* amorphous oxide with a metal composition of In:Ga:Zn = 3:1:2, In atom (bonded to 6 O; 3.02 Å from the defect) at interstitial H (charge -1; as a hydroxyl; nearest metals Zn at 2.3 Å, Ga at 2.4 Å, Zn at 2.7 Å, In at 2.8 Å and Ga at 2.8 Å): r2SCAN (remark: not checked against measurements; a learned potential made the glass; it may ionize in a larger cell; metals trap two of the electrons, and in HSE06 such forms are almost never as stable as charge +1; includes a lasting rearrangement of the glass; without the cell's charged background, about 0.2 eV higher per unit of positive charge; with the core hole its sign may differ) initial-state In 1s binding-energy shift (relative to its element's mean in the defect-free film) 0.10 eV, initial-state In 1s binding-energy shift (relative to the same atom without the defect) 0.05 eV
* amorphous In-Ga-Zn oxide (In:Ga:Zn = 5:1:3), In atom (bonded to 6 O; 3.43 Å from the defect) at an O vacancy (charge +2; the missing O was bonded to 2 In and 1 Zn; nearest metals Zn at 2.0 Å, In at 2.4 Å, In at 2.5 Å, In at 3.4 Å and In at 3.5 Å): r2SCAN (remark: not checked against measurements; a learned potential made the glass; without the cell's charged background, about 0.2 eV higher per unit of positive charge; with the core hole its sign may differ) initial-state In 1s binding-energy shift (relative to its element's mean in the defect-free film) 0.17 eV, initial-state In 1s binding-energy shift (relative to the same atom without the defect) -0.22 eV
* InGaZnO₄ (amorphous, quench rate = 270 K/ps), In atom (bonded to 6 O; 2.58 Å from the defect) at interstitial H (charge +1; as a hydroxyl; nearest metals Zn at 2.3 Å, In at 2.6 Å, Ga at 2.6 Å, Zn at 2.7 Å and In at 3.0 Å): r2SCAN (remark: not checked against measurements; a learned potential made the glass; without the cell's charged background, about 0.2 eV higher per unit of positive charge; with the core hole its sign may differ) initial-state In 1s binding-energy shift (relative to its element's mean in the defect-free film) 0.00 eV, initial-state In 1s binding-energy shift (relative to the same atom without the defect) 0.05 eV
* indium zinc oxide (amorphous, 1 In per 2 Zn), In atom (neighbours O at 2.08, 2.13, 2.14, 2.20 and 2.24 Å; nearest metal Zn at 2.88 Å), defect-free quenched configuration #2: r2SCAN (remark: not checked against measurements; a learned potential made the glass) initial-state In 1s binding-energy shift (relative to its element's mean in the defect-free film) 0.12 eV
* amorphous oxide with a metal composition of In:Ga:Zn = 3:1:1, In atom (with a share of the trapped electrons; neighbours O at 2.16, 2.19, 2.29 and 2.33 Å; nearest metal In at 2.81 Å; 3.61 Å from the defect) at interstitial H (charge -1; as a hydroxyl; nearest metals In at 2.5 Å, Zn at 2.7 Å, In at 2.7 Å, In at 2.8 Å and In at 3.1 Å): r2SCAN (remark: not checked against measurements; a learned potential made the glass; it may ionize in a larger cell; metals trap two of the electrons, and in HSE06 such forms are almost never as stable as charge +1; includes a lasting rearrangement of the glass; without the cell's charged background, about 0.2 eV higher per unit of positive charge; with the core hole its sign may differ) initial-state In 1s binding-energy shift (relative to its element's mean in the defect-free film) 0.27 eV, initial-state In 1s binding-energy shift (relative to the same atom without the defect) 0.16 eV
* amorphous In-Ga-Zn oxide (In:Ga:Zn = 2:1:1), In atom (with a share of the trapped electrons; neighbours O at 2.13, 2.28, 2.32 and 2.37 Å; nearest metal Ga at 2.81 Å; 1.89 Å from the defect) at an O vacancy (charge 0; the missing O was bonded to 2 In and 1 Ga; nearest metals Ga at 1.6 Å, In at 1.9 Å, In at 2.6 Å, Zn at 2.7 Å and Zn at 2.9 Å): r2SCAN (remark: not checked against measurements; a learned potential made the glass; with the core hole its sign may differ) initial-state In 1s binding-energy shift (relative to its element's mean in the defect-free film) 0.50 eV, initial-state In 1s binding-energy shift (relative to the same atom without the defect) 0.22 eV
* amorphous In-Zn oxide (In:Zn = 1:1), In atom (with a share of the trapped electrons; neighbours O at 2.06, 2.20, 2.43 and 2.46 Å; nearest metal Zn at 2.79 Å; 1.67 Å from the defect) at an O vacancy (charge 0; the missing O was bonded to 1 In and 3 Zn; nearest metals In at 1.7 Å, Zn at 1.7 Å, Zn at 1.7 Å, Zn at 2.6 Å and Zn at 3.3 Å): r2SCAN (remark: not checked against measurements; a learned potential made the glass; with the core hole its sign may differ) initial-state In 1s binding-energy shift (relative to its element's mean in the defect-free film) 0.49 eV, initial-state In 1s binding-energy shift (relative to the same atom without the defect) 0.34 eV
* amorphous oxide with a metal composition of In:Ga:Zn = 4:2:3, In atom (bonded to 5 O; 3.58 Å from the defect) at interstitial H (charge -1; as H on metal; nearest metals In at 1.9 Å, In at 1.9 Å, Zn at 3.5 Å, Zn at 3.5 Å and In at 3.6 Å): r2SCAN (remark: not checked against measurements; a learned potential made the glass; usually not the lowest form at this charge; includes a lasting rearrangement of the glass; without the cell's charged background, about 0.2 eV higher per unit of positive charge; with the core hole its sign may differ) initial-state In 1s binding-energy shift (relative to its element's mean in the defect-free film) -0.39 eV, initial-state In 1s binding-energy shift (relative to the same atom without the defect) -0.04 eV
* amorphous oxide with a metal composition of In:Ga:Zn = 1:2:1, In atom (bonded to 5 O; 3.95 Å from the defect) at interstitial H (charge -1; as a hydroxyl; nearest metals Ga at 2.5 Å, Ga at 2.6 Å, Zn at 2.6 Å, In at 2.8 Å and Ga at 2.8 Å): r2SCAN (remark: not checked against measurements; a learned potential made the glass; it may ionize in a larger cell; metals trap two of the electrons, and in HSE06 such forms are almost never as stable as charge +1; without the cell's charged background, about 0.2 eV higher per unit of positive charge; with the core hole its sign may differ) initial-state In 1s binding-energy shift (relative to its element's mean in the defect-free film) 0.04 eV, initial-state In 1s binding-energy shift (relative to the same atom without the defect) 0.01 eV
* indium gallium oxide (amorphous, 3 In per 1 Ga), In atom (bonded to 5 O; to 6 O without the defect; 2.41 Å from the defect) at an O vacancy (charge +2; the missing O was bonded to 3 In and 1 Ga; nearest metals In at 2.4 Å, In at 2.4 Å, In at 2.7 Å, Ga at 3.0 Å and Ga at 3.5 Å): r2SCAN (remark: not checked against measurements; a learned potential made the glass; includes a lasting rearrangement of the glass; without the cell's charged background, about 0.2 eV higher per unit of positive charge; with the core hole its sign may differ) initial-state In 1s binding-energy shift (relative to its element's mean in the defect-free film) 0.14 eV, initial-state In 1s binding-energy shift (relative to the same atom without the defect) -0.14 eV
* amorphous oxide with a metal composition of In:Ga:Zn = 10:1:1, In atom (neighbours O at 2.01, 2.10, 2.11 and 2.20 Å; H at 1.99 Å; nearest metal In at 3.06 Å; 1.99 Å from the defect) at an O vacancy holding two H (charge +2; as one H on metal and a hydroxyl; the missing O was bonded to 4 In; nearest metals In at 2.1 Å, In at 2.2 Å, In at 2.3 Å, In at 2.3 Å and In at 3.4 Å): r2SCAN (remark: not checked against measurements; a learned potential made the glass; without the cell's charged background, about 0.2 eV higher per unit of positive charge; with the core hole its sign may differ) initial-state In 1s binding-energy shift (relative to its element's mean in the defect-free film) 0.36 eV, initial-state In 1s binding-energy shift (relative to the same atom without the defect) 0.41 eV
* amorphous oxide with a metal composition of In:Ga:Zn = 5:1:6, In atom (bonded to 4 O; 3.19 Å from the defect) at an O vacancy holding two H (charge 0; as two H on metals; the missing O was bonded to 2 In and 1 Ga; nearest metals Ga at 1.8 Å, In at 2.1 Å, Zn at 3.0 Å, In at 3.2 Å and Zn at 3.4 Å): r2SCAN (remark: not checked against measurements; a learned potential made the glass; includes a lasting rearrangement of the glass; with the core hole its sign may differ) initial-state In 1s binding-energy shift (relative to its element's mean in the defect-free film) 0.37 eV, initial-state In 1s binding-energy shift (relative to the same atom without the defect) -0.20 eV
* indium gallium oxide (amorphous, 1 In per 1 Ga), In atom (bonded to 5 O and 1 H; to 6 O without the defect; 2.02 Å from the defect) at an O vacancy holding two H (charge 0; as two H on metals; the missing O was bonded to 1 In and 2 Ga; nearest metals Ga at 1.9 Å, Ga at 2.0 Å, In at 2.2 Å, In at 3.5 Å and Ga at 3.7 Å): r2SCAN (remark: not checked against measurements; a learned potential made the glass; with the core hole its sign may differ) initial-state In 1s binding-energy shift (relative to its element's mean in the defect-free film) 0.08 eV, initial-state In 1s binding-energy shift (relative to the same atom without the defect) 0.40 eV
* amorphous oxide with a metal composition of In:Ga:Zn = 2:1:2, In atom (bonded to 6 O; 2.67 Å from the defect) at interstitial H (charge +1; as a hydroxyl; nearest metals In at 2.6 Å, In at 2.7 Å, Zn at 2.7 Å, Zn at 2.8 Å and Zn at 3.0 Å): r2SCAN (remark: not checked against measurements; a learned potential made the glass; without the cell's charged background, about 0.2 eV higher per unit of positive charge; with the core hole its sign may differ) initial-state In 1s binding-energy shift (relative to its element's mean in the defect-free film) -0.39 eV, initial-state In 1s binding-energy shift (relative to the same atom without the defect) 0.12 eV
* amorphous oxide with a metal composition of In:Ga:Zn = 1:3:6, In atom (bonded to 4 O and 1 H; to 5 O without the defect; 1.83 Å from the defect) at an O vacancy holding two H (charge 0; as two H on metals; the missing O was bonded to 1 In, 1 Ga and 1 Zn; nearest metals Ga at 2.2 Å, Zn at 2.2 Å, In at 2.3 Å, Zn at 3.3 Å and Zn at 3.5 Å): r2SCAN (remark: not checked against measurements; a learned potential made the glass; with the core hole its sign may differ) initial-state In 1s binding-energy shift (relative to its element's mean in the defect-free film) -0.01 eV, initial-state In 1s binding-energy shift (relative to the same atom without the defect) 0.08 eV
* amorphous oxide with a metal composition of In:Ga:Zn = 1:3:2, In atom (bonded to 5 O; 3.80 Å from the defect) at interstitial H (charge -1; as H on metal; nearest metals Ga at 1.6 Å, Zn at 2.0 Å, Ga at 2.6 Å, Ga at 2.9 Å and Ga at 3.0 Å): r2SCAN (remark: not checked against measurements; a learned potential made the glass; usually not the lowest form at this charge; without the cell's charged background, about 0.2 eV higher per unit of positive charge; with the core hole its sign may differ) initial-state In 1s binding-energy shift (relative to its element's mean in the defect-free film) 0.15 eV, initial-state In 1s binding-energy shift (relative to the same atom without the defect) -0.19 eV
* amorphous oxide with a metal composition of In:Ga:Zn = 2:2:1, In atom (with a share of the trapped electrons; neighbours O at 2.20, 2.21, 2.24 and 2.25 Å; nearest metal In at 2.85 Å; 3.6 Å from the defect) at interstitial H (charge -1; as a hydroxyl; nearest metals Ga at 2.4 Å, In at 2.6 Å, In at 2.6 Å, In at 2.6 Å and In at 2.9 Å): r2SCAN (remark: not checked against measurements; a learned potential made the glass; it may ionize in a larger cell; metals trap two of the electrons, and in HSE06 such forms are almost never as stable as charge +1; without the cell's charged background, about 0.2 eV higher per unit of positive charge; with the core hole its sign may differ) initial-state In 1s binding-energy shift (relative to its element's mean in the defect-free film) 0.00 eV, initial-state In 1s binding-energy shift (relative to the same atom without the defect) -0.09 eV
* amorphous In₂O₃ (a-In₂O₃), In atom (bonded to 6 O and 1 H; to 6 O without the defect; 2.02 Å from the defect) at interstitial H (charge -1; as H on metal; nearest metals In at 1.8 Å, In at 2.0 Å, In at 2.2 Å, In at 3.0 Å and In at 3.4 Å): r2SCAN (remark: not checked against measurements; a learned potential made the glass; usually not the lowest form at this charge; includes a lasting rearrangement of the glass; without the cell's charged background, about 0.2 eV higher per unit of positive charge; with the core hole its sign may differ) initial-state In 1s binding-energy shift (relative to its element's mean in the defect-free film) 0.33 eV, initial-state In 1s binding-energy shift (relative to the same atom without the defect) 0.07 eV